Simulation summary

PET-OMAD-S (machine-learned potential) gives Hf3Zr3SiN7 [I4mm] an energy of formation of -1.63 eV per atom.
optB88-vdW predicts that Ga4AlPAs4 [R3m] (remark: doubtful: it includes the strain energy of another functional's geometry) has an energy of formation of -0.40 eV per atom.
revPBE gives K₂PbCuI₆ [Fm3̄m] an energy of formation of -0.91 eV per atom.
PBEsol gives Bi2FeAlS6 [R3] an energy of formation of -0.45 eV per atom.
PET-OMAD-S (machine-learned potential) gives TaPtS₄ [P2/m] (remark: doubtful: it includes the strain energy of another functional's geometry) an energy of formation of -0.64 eV per atom.
PET-MAD-S 1.6 (machine-learned potential) predicts that HfGeSi4N8 [R3m] has an energy of formation of -0.91 eV per atom.
r2SCAN gives lanthanum chromium triantimonide [Pbcm] (remark: doubtful: it includes the strain energy of another functional's geometry) an energy of formation of -0.64 eV per atom.
r2SCAN+rVV10 gives Sn2GeSi2 [Imm2] an energy of formation of 0.14 eV per atom.
MACE-MPA-0 (machine-learned potential) gives dibarium nitride [R3̄m] (remark: doubtful: it includes the strain energy of another functional's geometry) an energy of formation of -0.43 eV per atom.
PBE+D3(BJ) gives MoTaS₃Se [P3m1] an energy of formation of -1.00 eV per atom.
PBE predicts that In₃Ga₂AlAs₆ [P3m1] has an energy of formation of -0.28 eV per atom.
PBE predicts that Rb₂LiBiCl₆ [P4/mmm] has an energy of formation of -1.54 eV per atom.